When Nb5W3 in No. 65 is calculated with DFT-HSE06, the computed band gap is 0.00 eV.
When Zr3Fe4In in No. 12 is calculated with DFT-r2SCAN, the computed band gap is 0.00 eV.
We ran rev-vdW-DF2 on a film, in (110) orientation, of ScAg8Zn2 (about 8 Å thick (on the ordered crystal's own axes), with Cu for the outermost Ag) and found that its computed band gap is 0.00 eV.
When AgAu3In8 in No. 89 is calculated with DFT-HSE06, the computed band gap is 0.00 eV.
We ran DFT-r2SCAN on Be2SnSiSb2As2 in No. 1 and found that its computed band gap is 0.40 eV.
We ran HSE12 on the (100) surface of Zr2PdAl2 in P4/mbm (9.7 Å film) and found that its computed band gap is 0.00 eV.
When Mg2Hg2STe3 in Cm is calculated with DFT-HSE06, the computed band gap is 0.29 eV.
We ran PBEsol+DMFT on a (10-11)-oriented surface of IrPt3Ni3 in No. 148 (11.0 Å film) and found that its computed band gap is 0.00 eV.
We ran DFT-HSE06 on Hf2N in No. 164 and found that its computed band gap is 0.00 eV.
We ran DFT-HSE06 on a (001)-oriented surface of PdAu2Sn2 in No. 15 (6.6 Å film) and found that its computed band gap is 0.00 eV.
When a (110)-oriented surface of TaMn4Al3 in No. 123 (10.6 Å film) is calculated with SOGGA, the computed band gap is 0.00 eV.
We ran vdW-DF-cx on Ti2NbIn in No. 225 and found that its computed band gap is 0.00 eV.
When Pd5PtAl2 in No. 139 is calculated with DFT-r2SCAN, the computed band gap is 0.00 eV.
We ran DFT-PBEsol on Ge2SnSiO8 in Imm2 and found that its computed band gap is 1.75 eV.
When HfTa2C2 in No. 71 is calculated with r2SCAN+D3(BJ)+SOC, the computed band gap is 0.00 eV.
When Cd6MgZnS8 in No. 6 is calculated with BLYP, the computed band gap is 1.54 eV.
We ran HISS on a (010)-oriented surface of KCN6O2 in No. 2 (12.1 Å film) and found that its computed band gap is 5.25 eV.
When TaWO4 in No. 31 is calculated with DFT-HSE06, the computed band gap is 0.00 eV.
We ran DFT-HSE06 on a (11-20)-oriented surface of MnFePdNi in No. 156 (3.8 Å film) and found that its computed band gap is 0.00 eV.
We ran r2SCAN+SOC on K2HgGeSe4 in No. 121 and found that its computed band gap is 1.80 eV.
We ran DFT-r2SCAN on a (10-10)-oriented surface of La4AsTe3 in No. 166 (5.1 Å film) and found that its computed band gap is 0.00 eV.
When a (110)-oriented surface of Fe4Pt in No. 87 (9.2 Å film) is calculated with PBEsol+DMFT, the computed band gap is 0.00 eV.
We ran r2SCAN+D3(BJ) on Sr2Pd2CuGe3 in Pm and found that its computed band gap is 0.00 eV.
We ran BEEF-vdW on a (100)-oriented surface of Fe7Ga3 in No. 12 (12.7 Å film) and found that its computed band gap is 0.00 eV.
We ran DFT-HSE06 on MnSiGe in No. 42 and found that its computed band gap is 0.00 eV.
We ran DFT-HSE06 on a (110)-oriented surface of Fr3Bi in No. 225 (13.3 Å film) (remark: doubtful: the gap is so narrow that the bands may be crossed or inverted) and found that its computed band gap is 0.09 eV.
We ran HISS+SOC on a (010)-oriented surface of Hg3S2Se in No. 36 (3.6 Å film) and found that its computed band gap is 2.01 eV.
We ran HSE12 on the (110) surface of Pd2NiAu in P4/mmm (7.9 Å film) and found that its computed band gap is 0.00 eV.
We ran DFT-HSE06 on a film, in (110) orientation, of Ti2ZnGe3 (about 8 Å thick (on the ordered crystal's own axes)) and found that its computed band gap is 0.00 eV.
When a (0001) film of Co2Se3 (about 10 Å thick, with Fe for the outermost Co) is calculated with PBEsol+DMFT, the computed band gap is 0.00 eV.
We ran DFT-PBEsol on a (010)-oriented surface of Tl2HgSe2 in No. 55 (11.4 Å film) and found that its computed band gap is 0.70 eV.
We ran vdW-DF3-opt1 on a (110)-oriented surface of LaYRuPd in No. 216 (4.9 Å film) and found that its computed band gap is 0.00 eV.